## α-cristobalite SiO$_{2}$(101) with 4.9 Q³ silanols/nm², Se atom (in C3H9ClSbSeSi; bonded to Si and Sb; accepting an H bond from O) of the adsorbed product of the step O-SbCl2* + Se(SiMe3)2 → O-SbCl(Se(SiMe3))* + SiMe3Cl (earlier: SbCl3 binds at O-H and loses Cl as HCl), adsorption density 0.61 nm⁻²
HSE06 ΔSCF on r²SCAN+rVV10 geometries results
remark: its lab check passed, but had no case like this; its calibration, in a metal, may not carry over; the product may have lower forms; less sure, as electrons probably drifted into a level that the hole pulls down
core-level Se 3d5/2 binding energy (from the vacuum level of the adsorbate-free surface, calibrated to one measured line): 59.94 eV